Computed values

GW (G0W0 from PBE) run on cubic CsH (cesium hydride) (Pm-3m), +3% biaxial strain in the (111) plane finished: computed Eg = 4.39 eV [experiment: CsH (Fm-3m): band gap = 4.4 eV (at zero pressure)]
OFR2 run on hexagonal LaNiSb (P63/mmc), +3.6% biaxial strain in the (10-10) plane finished: average DOS within approximately ±0.2 eV of the Fermi level = 0.555 states/eV per atom
PBEsol+DMFT run on cubic CrAg3Te4 (P-43m) finished: largest long-lived d-shell local moment in the paramagnetic state = 2.189 Bohr magnetons, maximum instantaneous local moment of a d shell = 2.878 Bohr magnetons
DFT (PBEsol) run on tetragonal tungsten(VI) oxide (P4/ncc) (remark: doubtful: the cell's symmetry or starting geometry may have kept it from a lower structure) finished: effective mass of electrons = 0.24 mₑ [experiment: WO3 (P21/c): electron mass = 0.9 m_e (298 K, approximate value)]